r2SCAN ΔSCF on r2SCAN+rVV10 geometries predicts that a surface W atom (bonded to 10 W, and to 2 C of the adsorbate; 0.1 Å above the adsorbate-free surface's top heavy atom; one of 2 alike) beside intact adsorbed benzaldehyde on bare W(110) (coverage 0.88 per nm²) (remark: its lab check passed, but had no case like this) has a core-level W 4f7/2 binding energy (from the Fermi level, calibrated to one measured line) of 31.27 eV, a core-level W 4f7/2 binding-energy shift (relative to the substrate's own line) of -0.12 eV, an initial-state part of the W 4f7/2 shift (relative to the substrate's own line) of 0.01 eV and a final-state (screening) part of the W 4f7/2 shift (relative to the substrate's own line) of -0.13 eV.

HSE06-D3(BJ) on r2SCAN+rVV10 geometries predicts that parallel CdI2-type ZnCl2-on-HfS2 bilayer, AbC AbC stacked (stacking sequence read from the bottom up, capital letters denote anions, lattice-matched by strain) (remark: not checked against measurements) has an electrostatic potential step (vacuum above minus below) of 57.1 mV.

DFT (LDA) gives polar orthorhombic (Pca21) ZrO2 with Mg on 6.25% of the cation sites and Nb on 12.5% of the cation sites (stress-free, one quasi-random Zr26Nb4Mg2O64 cell, uniform polarization reversal with oxygen crossing the cation planes, through Pbcm) (remark: not checked against measurements) a switching barrier of 129.6 meV per formula unit, an energy of the reversed state relative to the start, with the dopants left in place of 5.0 meV per formula unit and a spontaneous polarization (half the charge switched along c) of 67.8 μC/cm².

HSE06-D3(BJ)//r2SCAN+rVV10 gives the reaction C3H7* → H* + C3H6(g) (β-hydride elimination; the group's β H atom goes to the Ge atom that bore the alkyl) at the two atoms of one dimer (Ge-C3H7 and Ge-H) on hydrogen-passivated (2×1) reconstruction of the germanium (001) surface, outside the reaction site (2.56 nm² supercell) (remark: not checked against measurements) an activation barrier of 3.36 eV and a reverse barrier (from the adsorbed products) of 2.08 eV.

LAK with a full core hole on r2SCAN geometries predicts that an O atom (neighbours Ga at 1.80 Å (which has 4 O), Ga at 1.83 Å (4 O), Zn at 1.96 Å (4 O)) in amorphous Ga-Zn oxide (Ga:Zn = 1:2) (defect-free, quenched sample 7, 1 eV broadening, energy scale calibrated to ZnO's measured peak) (remark: not checked against measurements; a learned potential made the glass) has a peak cross-section of the O K-edge absorption (1st of 2 peaks) of 1.15 Mb and a peak cross-section of the O K-edge absorption (2nd of 2 peaks) of 0.43 Mb.

harmonic transition-state theory on optB88-vdW//rev-vdW-DF2 gives the reaction Al(CH3CH(CH2)CH3)Cl* → Al(CH3CH(CH2)CH3)* + Cl* on Al-terminated D023-ZrAl3(110) (remark: the same calculation in rev-vdW-DF2 missed its lab check on barriers) a log10 of the forward rate constant in s⁻¹ (200 °C) of 11.2, a log10 of the forward rate constant in s⁻¹ (300 °C) of 11.4, a log10 of the forward rate constant in s⁻¹ (400 °C) of 11.6 and a log10 of the backward rate constant in s⁻¹ (300 °C, per site at unit coverages) of 12.0.

hybrid DFT (HSE06) predicts that La at the Zr position adjacent to La at the Zr position (La_Zr–La_Zr) in m-zirconium oxide (charge -1, spin 1/2, about C1 symmetry, nucleus: Zr with 7 O at 2.05 to 2.27 Å, 2.18 Å from the atom with the most spin) (remark: this charge is never the stable one) has a quadrupole coupling eQVzz/h of ⁹¹Zr of 27.8 MHz, a field-gradient asymmetry η of 0.89, a net spin on the atom (in its Voronoi cell) of -0.013 electrons, a net s spin on the atom (in its PAW sphere) of -0.002 electrons, a net p spin on the atom (in its PAW sphere) of -0.001 electrons and a net d spin on the atom (in its PAW sphere) of -0.011 electrons.

PBEsol on HSE06 geometries predicts that B at the Al position adjacent to Hf at the Al position (B_Al–Hf_Al) in aluminium nitride (charge 0, spin 1/2, about C1 symmetry, nucleus: Hf with 5 N at 2.06 to 2.82 Å, part of the defect and with the most spin) has a net spin on the atom (in its Voronoi cell) of 0.340 electrons.

harmonic transition-state theory on RPBE//rev-vdW-DF2 predicts that decomposition of adsorbed Hf(CH3O)(CH3) to adsorbed Hf(CH3) and adsorbed CH3O on Hf/N-terminated HfN(100) has a log10 of the forward rate constant in s⁻¹ (200 °C) of -5.2, a log10 of the forward rate constant in s⁻¹ (300 °C) of -2.2, a log10 of the forward rate constant in s⁻¹ (400 °C) of -0.1 and a log10 of the backward rate constant in s⁻¹ (300 °C, per site at unit coverages) of 4.7.

a mean-field microkinetic model on RPBE//rev-vdW-DF2 (worse than guessing on published processes) gives thermal atomic layer deposition of MoSi2 on the Si-terminated (10-11) surface of hexagonal MoSi2 using MoCl4 followed by Si2H6 (doses: 10 Pa for 2 s then 100 Pa for 10 s, with 5 s purges) (remark: this model missed its lab check; some by-products' volatility is assumed; saturation is unsure, as dense layers rebuild the surface; self-limited growth, off the film's composition) a net Mo growth per cycle (400 °C) of 0.99 atoms/nm² and a net Si growth per cycle (400 °C) of 0.27 atoms/nm².

DFT (PBEsol) gives polar orthorhombic (Pca21) ZrO2 with Al on 6.25% of the cation sites and Cl on 3.12% of the anion sites (stress-free, one quasi-random Zr30Al2O62Cl2 cell, single domain, axis 1 the long one and 3 along the polarization as counted from fluorite) (remark: not checked against measurements; uncertain, as one strain is very soft) a piezoelectric constant d33 of -2.9 pm/V, a piezoelectric constant d31 of -6.7 pm/V, a piezoelectric constant d32 of -3.6 pm/V, a piezoelectric constant d15 of -7.4 pm/V and a piezoelectric constant d24 of 7.9 pm/V.

DFT (r2SCAN) gives Ag segregated to the coincidence interface between Mo(110) and N-terminated wurtzite AlN(000-1) (0.84 nm² of interface per solute atom, surface cell ratio 6:5, relative rotation 19.5°, residual AlN strain 1.4% / -0.6%) (remark: not checked against measurements; an idealized interface, with no sites tried inside the AlN) a segregation energy from a substitutional site in bulk Mo (negative if bound) (most stable site) of -1.18 eV.

PBEsol on r2SCAN+rVV10 geometries gives a polar o-phase (Pca21) HfO2 (100) film with 6 layers of metal ions and vacuum on both sides (spontaneous polarization along c, 1×2 cell, bare surfaces, co-doped with 1 La (on Hf) and 1 F (on O) per 51 Å², dopants in the subsurface (second) cation plane) (remark: not checked against measurements) a solution energy (taking up hexagonal La2O3 and HF and giving off monoclinic HfO2 and H2O) of -0.402 eV per La and a change on doping in the vacuum-level step (face near the dopants minus far face) of -0.30 eV.

hybrid DFT (HSE06) predicts that Co on C's site in C [Fd-3m] (charge 0, spin 1/2, about C2v symmetry, nucleus: C with 4 C at 1.51 to 1.55 Å, 2.62 Å from the atom with the most spin, mean of 4 alike) has a principal ¹³C hyperfine value (smallest in size) of 8.59 MHz, a principal ¹³C hyperfine value (middle in size) of 9.22 MHz, a principal ¹³C hyperfine value (largest in size) of 13.7 MHz and a core-polarization part of the isotropic ¹³C hyperfine coupling of -1.27 MHz.

hybrid DFT (HSE06) predicts that lanthanum and yttrium co-doped monoclinic HfO2 (P21/c) on 3.12% and 3.12% of cation sites respectively, with 1.56% of O sites vacant for charge compensation (zero stress, one Hf30LaYO63 special quasirandom structure (SQS)) (remark: not checked against measurements) has a shortest edge of the pseudocubic cell of 5.150 Å, a middle edge of the pseudocubic cell of 5.200 Å and a longest edge of the pseudocubic cell of 5.323 Å.

rev-vdW-DF2 predicts that IrCl3 adsorbed on Ir(111) precovered with 9.7 O per nm² (1.03 nm² cell) (remark: this method missed its lab check on clean surfaces; the layer rearranges into a higher form than its reference, and a lower one may exist; it may split as it lands; the search may have missed a lower arrangement of the layer) has a change in adsorption energy from the clean surface (positive if weaker) of 1.90 eV.

hybrid DFT (HSE06) gives Fe at the Li position (Fe_Li) in ferroelectric lithium metatantalate [R3c] a distance from the Fe atom to its nearest neighbour, O (charge +4) of 1.82 Å, a displacement of the Fe atom from the lattice site (charge +4) of 0.31 Å, a distance from the Fe atom to its nearest neighbour, O (charge +2) of 1.96 Å, a displacement of the Fe atom from the lattice site (charge +2) of 0.11 Å, a distance from the Fe atom to its nearest neighbour, O (charge +1) of 2.06 Å and a displacement of the Fe atom from the lattice site (charge +1) of 0.12 Å.

r2SCAN ΔSCF on r2SCAN+rVV10 geometries predicts that a Cl atom (in Cl3Si; bonded to Si) of the adsorbed product of the step SiCl3* → SiCl2* + Cl* (earlier: Si2Cl6 dissociates at its bond to SiCl3; SiCl3 = trichlorosilyl) on bare TiN(100) (coverage 0.86 per nm²) (remark: not checked against measurements; the program warned about the relaxation's electronic state; the product may have lower forms; a charge-transfer final state, so the main line may lie higher) has a core-level Cl 2p3/2 binding-energy shift (relative to Cl bonded to Si in gaseous Si2Cl6, after adding the adsorbate-free surface's work function) of -3.99 eV and a final-state (screening) part of the Cl 2p3/2 shift (relative to Cl bonded to Si in gaseous Si2Cl6, after adding the adsorbate-free surface's work function) of -1.78 eV.

DFT (r2SCAN) predicts that Fe at the Ge position (Fe_Ge) in rutile germanium oxide [P42/mnm] (net spin moment: 4 μB for charge 0, 5 μB for charge -1, metastable defect configuration for charge 0) (remark: a lower electronic state was found; this method missed its lab check) has a transition level above valence band (0/-1) of 0.83 eV and a transition level below conduction band (0/-1) of 1.67 eV.

LAK on r2SCAN geometries gives an O atom (bonded to 1 In and 2 Ga at 1.85 to 2.27 Å) in amorphous indium gallium zinc oxide with an atomic ratio of In:Ga:Zn = 1:4:1 (no defects, quench #3) (remark: such values missed their lab check; a learned potential made the glass; the sign means little, as η is near 1) a quadrupole coupling C_Q of ¹⁷O of -5.88 MHz.

ωB97M-V//ωB97X-D3(BJ) gives the gas-phase silylation Cu(dmap)2 + Si2H6 → Cu(SiH3)(dmap) + SiH3OCH(CH2N(CH3)2)(CH3) (dmap: 1-dimethylamino-2-propoxide) a Eckart tunneling factor at the highest transition state (100 °C) of 1, a Eckart tunneling factor at the highest transition state (200 °C) of 1, a Eckart tunneling factor at the highest transition state (300 °C) of 1 and a Eckart tunneling factor at the highest transition state (400 °C) of 1.

DFT (PBEsol) gives tetragonal (P42/nmc) Hf0.25Zr0.75O2 with Ca on 6.25% of the cation sites and compensating vacancies on 3.12% of the O sites (stress-free, one quasi-random Zr23Hf7Ca2O62 cell) (remark: not checked against measurements; the tetragonal cell is distorted, and is tetragonal only on average) a shortest edge of the pseudocubic cell of 5.100 Å, a middle edge of the pseudocubic cell of 5.104 Å and a longest edge of the pseudocubic cell of 5.146 Å.

r2SCAN ΔSCF predicts that C at the As position adjacent to an As vacancy (C_As–V_As) in aluminium arsenide (charge +2, atom: As with 4 Al at 2.39 to 2.50 Å, 4.1 Å from the defect) (remark: such values missed their lab check; one k-point can split like atoms by about 0.3 eV) has a core-level As 3d binding-energy shift (relative to the perfect crystal) of 0.78 eV, an initial-state part of the As 3d shift (relative to the perfect crystal) of 0.80 eV and a final-state (screening) part of the As 3d shift (relative to the perfect crystal) of -0.02 eV.

r2SCAN on HSE06 geometries predicts that an interstitial Rh atom (Rh_i) in baddeleyite-type hafnium dioxide (charge 0, spin 1/2, about C1 symmetry, nucleus: O with 3 Hf at 2.07 to 2.15 Å and 1 Rh at 2.30 Å, 2.3 Å from the atom with the most spin) (remark: this charge is never the stable one) has a quadrupole coupling eQVzz/h of ¹⁷O of -1.76 MHz and a net spin on the atom (in its Voronoi cell) of 0.073 electrons.

RPBE//r2SCAN+rVV10 predicts that the reaction Mg-O-H* + SiMe3(NMe2) → Mg-O-SiMe3* + HNMe2 (next cycle's ligand exchange; following O-H* + MgCp2 → O-Mg(C5H5)* + CpH and then O-Mg(C5H5)* + H2O → O-Mg(OH)* + CpH; the grafted Mg is bonded to two O and one OH of the surface) on α-cristobalite SiO2(101) with 4.9 single silanols per nm² (1.63 nm² cell) (remark: not checked against measurements; the reference surface relaxed to a lower form; the starting fragment isn't quite the equation's) has an adsorption energy before reaction (negative if bound) of -0.27 eV.

r2SCAN with semicore states predicts that an O atom (bonded to 2 In and 2 Ga at 1.94 to 2.33 Å) in amorphous indium gallium zinc oxide with an atomic ratio of In:Ga:Zn = 2:3:1 (no defects, quench #4) (remark: such values missed their lab check; a learned potential made the glass) has a quadrupole coupling C_Q of ¹⁷O of 2.27 MHz.

DD-PBE0 on HSE06 geometries gives Ni at the Al position (Ni_Al) in corundum (aluminium oxide) (charge -2, spin 1/2, about C1 symmetry, nucleus: O with 3 Al at 1.79 to 1.88 Å and 1 Ni at 1.97 Å, 1.97 Å from the atom with the most spin) an isotropic ¹⁷O hyperfine coupling a of -19.6 MHz, an axial ¹⁷O hyperfine coupling b (A∥ = a + 2b) of -4.08 MHz, a quadrupole coupling eQVzz/h of ¹⁷O of 1.86 MHz and a net spin on the atom (in its Voronoi cell) of 0.017 electrons.

DFT (r2SCAN) gives Re at the Zn position (Re_Zn) in zinc(II) oxide (total magnetic moment 1 μB for q = +4 and 2 μB for q = +3) (remark: an unsure charge correction; one charge would lose its carrier to a band; this method missed its lab check) a transition level above valence band (+4/+3) of -0.58 eV and a transition level below conduction band (+4/+3) of 1.84 eV.

optB86b-vdW on r2SCAN geometries predicts that Hf solute in hexagonal niobium mononitride [P-6m2] (Δμi ≤ 0 and vacancy E_f ≥ 0 as the only bounds on the rich limits, no limits from other compounds) (remark: the same calculation in r2SCAN missed its lab check) has an equilibrium activation energy of diffusion by Nb vacancies, from its most stable site (Nb-rich) of 6.48 eV and an equilibrium activation energy of diffusion by Nb vacancies, from its most stable site (N-rich) of 3.81 eV.

r2SCAN+rVV10 on rev-vdW-DF2 geometries predicts that an ordered monolayer of the thiol C18H38S (R-SH → RS* + ½ H2, R = octadecyl) on (0001) face of bare ruthenium (remark: this kind of calculation missed its lab check) has a packing density with the lowest energy per molecule (out of 3.97, 4.54 and 5.29) of 4.54 molecules/nm².

DFT (r2SCAN) gives Cl at the Sb position (Cl_Sb) in aluminium antimonide (charge-neutral defect, Cl relaxed from the lattice site to an interstitial-like position next to a vacancy) a displacement of Cl from the lattice site of 1.14 Å.

HSE06 ΔSCF on r2SCAN+rVV10 geometries gives an F atom (in F3S; bonded to S; F-S 1.60 Å) of reacted SF6 (split into F3S (on Ge), F (on Ge) and 2 × F (on Si)) on clean Si0.5Ge0.5(100)-p(2×2) with buckled dimers (adsorption density 0.82 nm⁻²) (remark: its lab check passed, but had no case like this; one random arrangement of the alloy; other products may be lower; less sure, as electrons probably drifted into a level that the hole pulls down) a core-level F 1s binding energy (from the vacuum level of the adsorbate-free surface, calibrated to one measured line) of 691.03 eV.